DFT results

At the HSE06 ΔSCF on r2SCAN geometries level, an In atom (with a share of the trapped electrons; neighbours O at 2.14, 2.23, 2.24, 2.38 and 2.63 Å; nearest metal In at 2.80 Å; 5.23 Å from the defect) at an O vacancy holding one H (charge -1; as H on metal; the missing O was bonded to 2 In and 2 Ga; nearest metals Ga at 1.8 Å, Ga at 2.3 Å, In at 2.5 Å, Zn at 3.4 Å and In at 3.5 Å) in amorphous InGaZnO4 (cooled at 270 K/ps) (remark: not checked against measurements; a learned potential made the glass; the structure isn't a minimum in HSE06; it may ionize in a larger cell; metals trap two of the electrons, and in HSE06 such forms are almost never as stable as charge +1; includes a lasting rearrangement of the glass; without the cell's charged background, about 0.2 eV higher per unit of positive charge) shows an In 3d BE shift vs. mean In BE of the defect-free film of -0.20 eV.